HSE06 predicts that double perovskite TaYSr2O6 has a HSE06 bulk modulus of 149 GPa, an elastic shear modulus μ at the HSE06 level of 81 GPa and a modulus of elasticity (HSE06) of 206 GPa.